DFT results

Q: What does ωB97X-D3(BJ) give for the gas-phase reaction MoH2Cp2 + Si(NH2)(OSiH3)3 → MoH(NH2)Cp2 + SiH(OSiH3)3 (second reactant: a molecular model of an amino group on oxide; surface modeled: silicon oxynitride)?
A: The new Mo–N bond length in the first product is 2.08 Å, the MBO of the newly formed Mo–N bond in product 1 is 0.96, the partial atomic charge (Hirshfeld) on Mo in product 1 is 0.47 e, the Si-H distance (new bond, second product) is 1.47 Å, the Mayer bond index for the Si-H bond formed in the second product is 0.97 and the Hirshfeld atomic charge of silicon at the reaction centre in the second product is 0.56 e.

Task: estimate the ωB97X-D3(BJ) result for an intermediate of the gas-phase ligand exchange Mo((CH3)3CN)2(N(CH3)2)2 + BH3 → MoH((CH3)3CN)2(N(CH3)2) + BH2N(CH3)2 (singlet, with both the old and the new bonds).
Answer: d(Mo–N) for the bond broken by the reaction 2.15 Å, MBO of the Mo–N bond that breaks in the reaction 0.44, d(B–H) for the bond broken by the reaction 1.29 Å, MBO of the B–H bond that breaks in the reaction 0.67, Mo-H bond distance (bond that forms during the reaction) 1.94 Å and Mo-H MBO (bond formed on reaction) 0.28